Computed values

With LDA, we obtain for In_Tl (next to 3 F and 3 O) in Tl3TeO3F3 in R3 (1 in 9) (remark: doubtful: it includes the strain energy of another functional's geometry) a substitution energy of -0.33 eV.
With r2SCAN, we obtain for Fe_Ge (4-fold site) in Ge3N4 in I41/amd (1 in 12) a substitution energy of 1.82 eV.
With HSE06, we obtain for Pt substituting for Pd (12-fold site) in SrPd3Si in C2/m (1 in 18) a substitution energy of -0.23 eV.
Calculations on Ge_Al in La5Pd2Al in Fmmm (1 in 4) with r2SCAN yield a substitution energy of -1.22 eV.
Calculations on Ta_Mo in majindeite (Mg2Mo3O8) (1 in 6) with PBEsol (remark: doubtful: this method may have relaxed the cell to another structure than the given one) yield a substitution energy of -1.49 eV.
With r2SCAN, we obtain for Zn_In (site 1 of 2) in In2PbBr6 in R3 (1 in 8) a substitution energy of 1.21 eV.
With MACE-MPA-0 (machine-learned potential), we obtain for Mg_Cu (next to 3 Ga and 6 La) in LaCuGa in P31m (1 in 18) a substitution energy of 0.74 eV.
Calculations on Pb_V in A15 V3Co (1 in 24) with SevenNet-0 (machine-learned potential) yield a substitution energy of 2.85 eV.